Calculated properties

Boltzmann equation in PET-MAD, on a structure that the potential relaxed and DFT didn't predicts that rhombohedral Cs₆BaPb₈O₁₂ [R3, No. 146] (temperature: 300) has an average phonon thermal conductivity at 300 K from Boltzmann transport with an ML potential of 0.50 W/m·K, a κL along the highest-κL direction (BTE, MLIP, 300 K) of 0.51 W/m·K, a lattice thermal conductivity along the least conductive direction at 300 K (BTE, machine-learned potential) of 0.47 W/m·K, a highest-to-lowest directional ratio of lattice thermal conductivity κl at 300 K obtained by solving the BTE with a machine learning potential (MLP) of 1.09, a Tr(κL)/3 of the isotope-pure crystal at 300 K from the phonon Boltzmann equation with an ML interatomic potential of 0.50 W/m·K and an average fractional linewidth Γ/ω at T = 300 K from the phonon BTE with an ML potential of 7.67 %. Boltzmann equation in PET-MAD, on a structure that the potential relaxed and DFT didn't predicts that PbSn2TeSe2 [Pnma] (temperature: 300) has an average phonon thermal conductivity at 300 K from Boltzmann transport with an ML potential of 0.92 W/m·K, a κL along the highest-κL direction (BTE, MLIP, 300 K) of 1.58 W/m·K, a lattice thermal conductivity along the least conductive direction at 300 K (BTE, machine-learned potential) of 0.37 W/m·K, a highest-to-lowest directional ratio of lattice thermal conductivity κl at 300 K obtained by solving the BTE with a machine learning potential (MLP) of 4.25, a Tr(κL)/3 of the isotope-pure crystal at 300 K from the phonon Boltzmann equation with an ML interatomic potential of 0.92 W/m·K and an average fractional linewidth Γ/ω at T = 300 K from the phonon BTE with an ML potential of 3.39 %. Boltzmann equation in PET-MAD, on a structure that the potential relaxed and DFT didn't gives Sc6TeO12 [R-3] (temperature: 300) an average phonon thermal conductivity at 300 K from Boltzmann transport with an ML potential of 2.85 W/m·K, a κL along the highest-κL direction (BTE, MLIP, 300 K) of 3.27 W/m·K, a lattice thermal conductivity along the least conductive direction at 300 K (BTE, machine-learned potential) of 2.63 W/m·K, a highest-to-lowest directional ratio of lattice thermal conductivity κl at 300 K obtained by solving the BTE with a machine learning potential (MLP) of 1.24, a Tr(κL)/3 of the isotope-pure crystal at 300 K from the phonon Boltzmann equation with an ML interatomic potential of 2.85 W/m·K and an average fractional linewidth Γ/ω at T = 300 K from the phonon BTE with an ML potential of 3.02 %. Boltzmann equation in PET-MAD, on a structure that the potential relaxed and DFT didn't gives orthorhombic Y₄Pt₄O₁₃ [Imm2, No. 44] (temperature: 300, grain: 50) an average phonon thermal conductivity at 300 K from Boltzmann transport with an ML potential of 9.80 W/m·K, a κL along the highest-κL direction (BTE, MLIP, 300 K) of 11.53 W/m·K, a lattice thermal conductivity along the least conductive direction at 300 K (BTE, machine-learned potential) of 8.86 W/m·K, a highest-to-lowest directional ratio of lattice thermal conductivity κl at 300 K obtained by solving the BTE with a machine learning potential (MLP) of 1.30, a Tr(κL)/3 of the isotope-pure crystal at 300 K from the phonon Boltzmann equation with an ML interatomic potential of 9.81 W/m·K and an average fractional linewidth Γ/ω at T = 300 K from the phonon BTE with an ML potential of 1.57 %. Boltzmann equation in PET-MAD, on a structure that the potential relaxed and DFT didn't predicts that monoclinic BiAuS₂ [C2/m, No. 12] (temperature: 300) has an average phonon thermal conductivity at 300 K from Boltzmann transport with an ML potential of 0.71 W/m·K, a κL along the highest-κL direction (BTE, MLIP, 300 K) of 1.04 W/m·K, a lattice thermal conductivity along the least conductive direction at 300 K (BTE, machine-learned potential) of 0.27 W/m·K, a highest-to-lowest directional ratio of lattice thermal conductivity κl at 300 K obtained by solving the BTE with a machine learning potential (MLP) of 3.88, a Tr(κL)/3 of the isotope-pure crystal at 300 K from the phonon Boltzmann equation with an ML interatomic potential of 0.71 W/m·K and an average fractional linewidth Γ/ω at T = 300 K from the phonon BTE with an ML potential of 5.40 %. Boltzmann equation in PET-MAD, on a structure that the potential relaxed and DFT didn't gives CuTiON [R3m] (temperature: 300) an average phonon thermal conductivity at 300 K from Boltzmann transport with an ML potential of 7.83 W/m·K, a κL along the highest-κL direction (BTE, MLIP, 300 K) of 11.03 W/m·K, a lattice thermal conductivity along the least conductive direction at 300 K (BTE, machine-learned potential) of 6.24 W/m·K, a highest-to-lowest directional ratio of lattice thermal conductivity κl at 300 K obtained by solving the BTE with a machine learning potential (MLP) of 1.77, a Tr(κL)/3 of the isotope-pure crystal at 300 K from the phonon Boltzmann equation with an ML interatomic potential of 7.91 W/m·K and an average fractional linewidth Γ/ω at T = 300 K from the phonon BTE with an ML potential of 7.94 %. Boltzmann equation in PET-MAD, on a structure that the potential relaxed and DFT didn't gives K6Cd3V4S16 [I-43d] (temperature: 300) an average phonon thermal conductivity at 300 K from Boltzmann transport with an ML potential of 0.51 W/m·K, a κL along the highest-κL direction (BTE, MLIP, 300 K) of 0.51 W/m·K, a lattice thermal conductivity along the least conductive direction at 300 K (BTE, machine-learned potential) of 0.51 W/m·K, a highest-to-lowest directional ratio of lattice thermal conductivity κl at 300 K obtained by solving the BTE with a machine learning potential (MLP) of 1.00, a Tr(κL)/3 of the isotope-pure crystal at 300 K from the phonon Boltzmann equation with an ML interatomic potential of 0.52 W/m·K and an average fractional linewidth Γ/ω at T = 300 K from the phonon BTE with an ML potential of 6.27 %. Boltzmann equation in PET-MAD, on a structure that the potential relaxed and DFT didn't predicts that monoclinic PbBiTeI₃ [P2₁/m, No. 11] (temperature: 300) has an average phonon thermal conductivity at 300 K from Boltzmann transport with an ML potential of 0.77 W/m·K, a κL along the highest-κL direction (BTE, MLIP, 300 K) of 1.41 W/m·K, a lattice thermal conductivity along the least conductive direction at 300 K (BTE, machine-learned potential) of 0.19 W/m·K, a highest-to-lowest directional ratio of lattice thermal conductivity κl at 300 K obtained by solving the BTE with a machine learning potential (MLP) of 7.23, a Tr(κL)/3 of the isotope-pure crystal at 300 K from the phonon Boltzmann equation with an ML interatomic potential of 0.77 W/m·K and an average fractional linewidth Γ/ω at T = 300 K from the phonon BTE with an ML potential of 3.30 %.